First-principles data

Q: What does optB88-vdW//rev-vdW-DF2 give for CH3C* on Ir(100) (slab cell with a surface area of 1.19 nm²) (remark: at best metastable in rev-vdW-DF2; a forced packing, past saturation)?
A: The mean formation energy per adsorbate (11.8 per nm², against CH4(g) and H2(g)) is 1.99 eV.

Task: estimate the r²SCAN molecular dynamics result for the recoil ejection of Hf from the surface of initially clean monoclinic HfO2(-111) with 6.9 S per nm² substituted for O (kick along the outward normal to the Hf atom, which has 5 Hf-S bonds to the surface and lies 1.21 Å below the highest atom, 1.31 nm² cell at 0 K, one trajectory after a recoil of 16.09 eV, the departing fragment being the kicked atoms with any ligands that hung on them, less any that have broken away).
Answer: rise of the departing fragment (at 13.99 fs) 0.57 Å, rise of the departing fragment (at 25.63 fs) 1.02 Å, rise of the departing fragment (at 40.42 fs) 1.56 Å, rise of the departing fragment (at 53.45 fs) 2.00 Å, rise of the departing fragment (at 70.38 fs) 2.54 Å and rise of the departing fragment (at 88.38 fs) 3.04 Å

Task: estimate the PBEsol on r²SCAN geometries result for an isolated Sb atom dissolved in sp²-bonded a-BN (q = +2, EF = Eg/2 above the VBM, average of the lowest-energy sites of all cells) (remark: not checked against measurements; the glass is a bond-switching model; the glass settled further in some cells).
Answer: solution energy (against bulk Sb) 2.44 eV and solution energy (against a free Sb atom) -0.66 eV

Task: estimate the PBEsol ΔSCF on r²SCAN+rVV10 geometries result for an O atom (in C5HF6O2; bonded to C, and to Y of the surface) of reacted hexafluoroacetylacetone (enol) (split into C5HF6O2 (on Y) and H (on O)) on pristine bixbyite-type Y2O3(111) (surface coverage 0.52 nm⁻²) (remark: not checked against measurements; other products may be lower; less sure, as electrons probably drifted into a level that the hole pulls down).
Answer: core-level O 1s binding-energy shift (relative to O bonded to C in gaseous Hhfac) -1.63 eV

Task: estimate the r²SCAN ΔSCF result for the Re_Mo–V_S complex in 2H-MoS2 (2H polytype, at the measured lattice, charge +1, atom: S with 1 Re at 2.37 Å and 2 Mo at 2.40 to 2.41 Å, 2.4 Å from the defect) (remark: such values missed their lab check, which had only other elements).
Answer: initial-state part of the S 2p shift (relative to the perfect crystal) 0.71 eV

Q: What does rev-vdW-DF2 give for SiH2Cl2 adsorbed on Ni/Si-terminated NiSi(111) precovered with 1.7 CH2CHCH2 per nm² (1.16 nm² cell)?
A: The Cl-Si bond length within the adsorbate is 2.06 Å and the Si-H bond length within the adsorbate is 1.48 Å.

Task: estimate the r²SCAN result for an O atom (bonded to 2 In, 1 Ga and 1 Zn; 3.10 Å from the defect) at an O vacancy (charge +2; the missing O was bonded to 2 In and 2 Ga; nearest metals Ga at 2.4 Å, In at 2.5 Å, Ga at 2.6 Å, In at 2.9 Å and In at 3.6 Å) in amorphous oxide with a metal composition of In:Ga:Zn = 2:3:1 (remark: such values missed their lab check; a learned potential made the glass).
Answer: quadrupole coupling C_Q of ¹⁷O -2.64 MHz and field-gradient asymmetry η 0.73

Task: estimate the DD-r²SCAN + one-dimensional multiphonon theory with HSE06 coupling result for Ru_In in bixbyite In2O3 [Ia-3] (indium site having 6 oxygen neighbours, mean distance 2.18 Å, excess of spin-up over spin-down worth 3 μB at charge +2 and 2 μB at charge +1) (remark: the host also self-traps holes; the repulsion is overstated; such values missed their lab check badly, and real capture can be far faster).
Answer: direct multiphonon capture cross-section at 300 K (hole capture at charge +1) 1.3e-24 cm²

Task: estimate the r²SCAN+rVV10 result for a top Ga atom (originally bonded to 5 F) carrying 2 HCOO (the surface has 2 F fewer) on amorphous-phase GaF3 (1.39 nm² slab cell) (remark: one site of one small amorphous model).
Answer: Bader charge of the Ga atom 2.11 e, total Bader charge of the ligands -1.26 e, outward displacement of the Ga atom 0.45 Å, length of the Ga atom's shortest bond to the surface 1.92 Å and number of the Ga atom's remaining bonds to the surface 3

Task: estimate the rev-vdW-DF2 result for the reaction Ru(C6H6)(chd)* → Ru(cyclo[CH2CHCHCHCHCH])(C6H6)* + H* on Ru(10-15) precovered with 5.9 NH per nm² (1.69 nm² cell, chd: 1,3-cyclohexadiene) (remark: this method missed its lab check on clean surfaces' barriers; the barrier may be far too high, as the path may not begin at the reactant's lowest pose; the layer rearranges into a higher form than its reference, and a lower one may exist; the search may have missed a lower arrangement of the layer; DFT didn't follow the whole path).
Answer: energy of the transition state relative to the gas-phase reactant -1.15 eV

Task: estimate the r²SCAN ΔSCF result for the Al_Si–C_N complex in sinoite (Si2N2O) (charge 0, atom: O with 1 Si at 1.59 Å and 1 Al at 1.69 Å, 1.7 Å from the defect) (remark: such values missed their lab check).
Answer: core-level O 1s binding-energy shift (relative to the perfect crystal) -1.12 eV, initial-state part of the O 1s shift (relative to the perfect crystal) -0.96 eV and final-state (screening) part of the O 1s shift (relative to the perfect crystal) -0.16 eV

Task: estimate the ωB97M-V/SMD//B3LYP-D4 result for the breaking of the Ge-Si bond in a cluster model of SiGe, Ge(SiH3)3-SiH3, on reaction with NH2O⁻ in the aqueous phase (adduct-free direct pathway, 1 M etchant, 3 added explicit waters) (remark: this method missed its lab check; no saddle was found, so a constrained structure stands in for it).
Answer: electronic energy of the first transition state relative to the separated reactants (Ge-O forms and Ge-Si breaks) 88.1 kJ/mol

Task: estimate the r²SCAN+rVV10 result for a C atom (bonded to 2 H, C and Zn; C-C 1.53 Å, C-Zn 1.99 Å) of intact adsorbed ZnEt2 on bare (10-10)-oriented β-Si3N4 surface (surface coverage 0.76 nm⁻²) (remark: at best metastable, as a reacted form is lower).
Answer: shortest bond length C-H 1.09 Å, longest bond length C-H 1.10 Å and height above the adsorbate-free surface's top heavy atom 2.9 Å

Task: estimate the r²SCAN+rVV10 result for an Mg_Al + V_N complex at the (11-20)-plane 180° domain wall in wurtzite AlN (armchair inversion domain boundary, charge state +2, defect pair at (0.333, 0.667, 0) and (-0.333, 0.333, 0) in the nonpolar parent cell, wall area 107 Å² per pair, wall kept planar during motion) (remark: not checked against measurements).
Answer: barrier for the same area of wall without the defect 2.042 eV

Task: estimate the r²SCAN result for rhodium diffusion via vacancies in Hf1 N1 [Fm-3m] (Hf-site substitutional–vacancy pair, vacancy also on the Hf site) (remark: not checked against measurements).
Answer: solute-vacancy binding energy (positive if they attract) -0.11 eV

Task: estimate the rev-vdW-DF2 result for a bilayer of HfSSe (Se-Hf-S from the bottom) on GaSe in AbbA BcA stacking (sites lettered from the bottom, anions in capitals, strained to a common lattice) (remark: not checked against measurements).
Answer: calculated band gap 0.78 eV

Task: estimate the RPBE on rescaled r²SCAN geometries result for interstitial Ar in TiAl3 [I4/mmm] (Ar takes a site of Al and pushes that atom out, under 1 bar of Ar, if no compound forms) (remark: not checked against measurements; the lowest interstitial has a host atom off its site, which may take a high barrier to reach; in the undisturbed crystal it would dissolve less, bind to vacancies much more strongly and perhaps move faster).
Answer: log10 of the solubility in Ar atoms per host atom (100 °C) -119.3, log10 of the solubility in Ar atoms per host atom (400 °C) -68.9 and log10 of the solubility in Ar atoms per host atom (800 °C) -45.5

Task: estimate the one-shot HSE06 on r²SCAN+rVV10 orbitals and geometries result for a Pbcn TiO2 (001) slab model (α-PbO2 prototype, 6 cation layers, no substrate) (orientation referred to a 4.5 Å × 5.5 Å × 4.9 Å cell, 2×1 periodic cell, after adsorption of 3 H2O per 50 Å² on each face) (remark: not checked against measurements; sensitive to the arrangement of H; one-shot gaps come out too wide in this compound; the k-mesh can miss a band edge).
Answer: electron affinity (mean of both faces) 2.68 eV and calculated band gap (counting any surface states) 4.59 eV

Task: estimate the r²SCAN result for interstitial germanium atom at a 90° Shockley partial dislocation in Si [Fd-3m] (Burgers vector 1/6⟨112⟩, line along ⟨110⟩, glide plane (111), core structure: glide set, with the single-period reconstruction, one defect per 15.4 Å of line) (remark: this method missed its lab check; the clean core has a lower form, which was corrected for).
Answer: binding energy to the dislocation (positive if they attract, Fermi level 0.08 eV above the valence band) 1.50 eV and binding energy to the dislocation (positive if they attract, Fermi level 0.59 eV above the valence band) 2.25 eV

Q: What does r²SCAN give for oxygen vacancy near the interface of germanium (001) with SiO2 (at a depth of 2.8 Å in amorphous SiO2 from interface 2, 2-fold coordinated by Si) (remark: one site in one model; one charge is only metastable; not converged with the cell's size; the same calculation in HSE06 missed its lab check)?
A: The transition level above valence band of Ge (+2/+1) is -0.55 eV and the transition level above valence band of Ge (+2/0) is -1.24 eV.

Q: What does transition-state theory on HSE06-D3(BJ)//r²SCAN+rVV10 give for the reaction O-H* + ZrCl4 → O-ZrCl3* + HCl (first ligand exchange) on chlorinated α-Al2O3(0001) bearing 5.1 nm⁻² terminal Cl and 5.1 nm⁻² bridging OH (A_cell = 1.37 nm²) (remark: r2SCAN+rVV10 missed its lab check on barriers)?
A: The log10 of the rate of crossing the barrier in s⁻¹ (from the gas at 1 Torr, per free site, 100 °C) is -17.5, the log10 of the rate of crossing the barrier in s⁻¹ (from the gas at 1 Torr, per free site, 200 °C) is -13.7, the log10 of the rate of crossing the barrier in s⁻¹ (from the gas at 1 Torr, per free site, 300 °C) is -11.2, the log10 of the rate of crossing the barrier in s⁻¹ (from the gas at 1 Torr, per free site, 400 °C) is -9.4, the log10 of the rate constant of crossing the barrier in s⁻¹ (from the adsorbed state, 100 °C) is -11.9 and the log10 of the rate constant of crossing the barrier in s⁻¹ (from the adsorbed state, 200 °C) is -6.8.

Task: estimate the binary-encounter-Bethe (BEB) theory on G0W0 levels//ωB97X-D3(BJ) result for gaseous ZrH2Cl2 (name: dichlorodihydridozirconium) (remark: not checked against measurements).
Answer: electron-impact ionization rate coefficient (Maxwellian electrons, kT = 2 eV) 2.4e-16 m³/s, electron-impact ionization rate coefficient (Maxwellian electrons, kT = 3 eV) 2.4e-15 m³/s, electron-impact ionization rate coefficient (Maxwellian electrons, kT = 5 eV) 1.7e-14 m³/s and electron-impact ionization rate coefficient (Maxwellian electrons, kT = 10 eV) 8.9e-14 m³/s

Q: What does harmonic transition-state theory on optB88-vdW//rev-vdW-DF2 give for the reaction Ti(CH3)Cl3* → Ti(CH3)Cl2* + Cl* on Al-terminated γ-TiAl(110) precovered with 8.8 H per nm² (slab cell with a surface area of 1.37 nm²) (remark: the same calculation in rev-vdW-DF2 missed its lab check on clean surfaces' barriers; may be too fast, as any rise to the separated fragments isn't counted)?
A: The log10 of the forward rate constant in s⁻¹ (200 °C) is 8.3, the log10 of the forward rate constant in s⁻¹ (300 °C) is 9.2, the log10 of the forward rate constant in s⁻¹ (400 °C) is 9.8 and the log10 of the reaction probability per collision from the gas (300 °C, if the layer doesn't block it) is 0.0.

Q: What does transition-state theory on r²SCAN+rVV10 give for the reaction AsH3(g) + Cl* → AsH2* + HCl(g) (exchange with a surface group; the molecule's H atom bonds to the surface group's Cl atom, and the rest of the molecule stays on the surface) at a surface In atom at the trench's edge on otherwise bare β2(2×4)-reconstructed InAs(001) surface (neighbouring As site occupied by H, cell area 2.96 nm²) (remark: not checked against measurements; the barrier may be largely the molecule's release from another site)?
A: The log10 of the rate of crossing the barrier in s⁻¹ (from the gas at 1 Torr, per free site, 400 °C) is -3.1, the log10 of the rate of crossing the barrier in s⁻¹ (from the gas at 1 Torr, per free site, 550 °C) is -2.0, the log10 of the rate of crossing the barrier in s⁻¹ (from the gas at 1 Torr, per free site, 700 °C) is -1.2, the log10 of the rate constant of crossing the barrier in s⁻¹ (from the adsorbed state, 400 °C) is 2.4, the log10 of the rate constant of crossing the barrier in s⁻¹ (from the adsorbed state, 550 °C) is 4.3 and the log10 of the rate constant of crossing the barrier in s⁻¹ (from the adsorbed state, 700 °C) is 5.5.

Q: What does r²SCAN give for Cl substituting for Al at the coincidence interface of Al-terminated θ-CuAl2(001) with Ta-terminated WC-type TaN(0001) (most stable site, one solute atom per 1.08 nm², matched at 3:15 surface cells, rotated by 15°, TaN strained by 0.1% and -3.7%) (remark: an idealized interface, with no sites tried inside the TaN)?
A: The shortest Cl-Al distance from the solute is 2.24 Å, the shortest Cl-Cu distance from the solute is 3.04 Å, the Bader charge of the Cl solute is -1.00 e and the Voronoi volume of the Cl solute is 20.6 Å³.

Task: estimate the HSE06 on r²SCAN geometries result for substitutionally Al-doped w-CdSe (P6_3mc), Al on 6.25% of the Cd sites, 1.1×10²¹ cm⁻³ (periodically arranged neutral impurities, cell dimensions from r2SCAN+rVV10 for the undoped crystal, no spin-orbit interaction) (remark: not checked against measurements).
Answer: number of free electrons per dopant 1 and calculated band gap of the undoped host 1.565 eV

Task: estimate the DD-r²SCAN result for the Be_C–Sn_C complex in diamond (C) (most favourable atomic arrangement for each defect charge).
Answer: lowest principal value of the elastic dipole (positive if it expands the crystal) (charge -1, Fermi level at the valence band top) 39.4 eV, middle principal value of the elastic dipole (positive if it expands the crystal) (charge -1, Fermi level at the valence band top) 59.8 eV and highest principal value of the elastic dipole (positive if it expands the crystal) (charge -1, Fermi level at the valence band top) 59.8 eV

Task: estimate the ωB97M-V/SMD//B3LYP-D4 result for the Si–N bond-breaking reaction of Si(NH2)(OH)2-NHSiH3 (a cluster representing silicon nitride) with HF and HCl in water (extra explicit H2O: 3, etchant: 1 mol/L, preassociated, mechanism: associative) (remark: this method missed its lab check; the change with temperature is unreliable; probably overstates the barrier, as another protonated group would leave first; rough, as its top isn't a saddle; ωB97M-V's Si-N barriers are far below those from measured etch rates).
Answer: Gibbs energy barrier at 80 °C (largest rise from the reactants or any minimum reached first) 24.1 kJ/mol and log10 of the Eyring rate per bond in s⁻¹ (80 °C, 1 mol/L of preassociated etchant) 9.3

Q: What does rev-vdW-DF2 give for the reaction Rh(CH2CHCH2)(CO)2* → Rh(CH2CHCH)(CO)2* + H* on Rh(111) precovered with 7.9 O per nm² (1.01 nm² cell) (remark: the barrier may be too high, as the path starts above the reactants' lowest state; the layer rearranges into a higher form than its reference, and a lower one may exist; the search may have missed a lower arrangement of the layer)?
A: The C-H distance in the transition state (breaking bond) is 1.68 Å, the magnitude of the transition state's imaginary frequency (rigid slab) is 643 cm-1, the net Bader charge on the adsorbate in the transition state is 0.12 e and the zero-point correction to the forward barrier is -0.15 eV.

Q: What does LAK on r²SCAN geometries give for an In atom (bonded to 6 O at 2.07 to 2.28 Å) in amorphous oxide with a metal composition of In:Ga:Zn = 1:1:2 (defect-free quenched configuration #7) (remark: such values missed their lab check, which had only other elements; a learned potential made the glass)?
A: The quadrupole coupling C_Q of ¹¹⁵In is 169 MHz.

Q: What does PBEsol on r²SCAN geometries give for manganese diffusion via vacancies in C1 Mo2 [Pbcn] (on the Mo site, paired with a V_Mo, axes a < c < b)?
A: The magnetic moment of Mn (at the transition state) is 2.31 μB.

Q: What does harmonic transition-state theory on RPBE//rev-vdW-DF2 give for the reaction Si2Cl6* → SiCl2SiCl3* + Cl* on Si-terminated PtSi(011) (axes b < a < c) precovered with 3.8 PF3 per nm² (slab cell with a surface area of 1.58 nm²) (remark: the layer has a lower arrangement that the search missed; the surface itself rearranges; DFT didn't follow the whole path; may be too fast, as any rise to the separated fragments isn't counted)?
A: The log10 of the reaction probability per collision from the gas (300 °C, if the layer doesn't block it) is -33.4.